First-principles data

compound, case, method, remark, result
"cleavage of the Si–Cl bond by water, assisted by HF, in the SiH(SiH3)2–Cl cluster model of halogen-etched silicon in aqueous solution", "3 extra explicit H2O, [etchant] = 1 M, associative pathway", r2SCAN-D4/SMD//B3LYP-D4, "this method missed its lab check; rough, as its top isn't a saddle", "effective activation Gibbs energy at 25 °C (maximum rise above the lowest preceding minimum, reactants included) 37.6 kJ/mol; log10 of the per-bond transition state theory rate in s⁻¹ at 25 °C in 1 M etchant 6.2"
"Rh/TiN(100) (single adatom, bare surface)", non-reacted adsorption configuration, RPBE, the same calculation in r2SCAN+rVV10 missed its lab check, "atomic binding energy to the surface, referenced to the atom in vacuum (positive if bound) 3.22 eV"
"InGaZnO4 (amorphous, low density, 5.53 g/cm³)", "Zn atom (bonded to 4 O at 1.94 to 1.98 Å), defect-free quenched configuration #6", r2SCAN, such values missed their lab check; a learned potential made the glass, ⁶⁷Zn quadrupole coupling C_Q (eQV_zz/h) -7.6 MHz; asymmetry parameter η of the electric field gradient tensor 0.77
aqueous [Cu(C7H4O3)(H2O)4], "octahedral, doublet, ligand bound by 1 carboxyl O and 1 phenolic O; ligand, in any protonation state: salicylate", ωB97M-V/SMD//B3LYP-D4 with no outer waters, -, HOMO eigenvalue -8.021 eV; LUMO energy (may be a diffuse state) -0.067 eV; solvation energy from a continuum solvent model -194.3 kJ/mol; dipole magnitude 15.65 D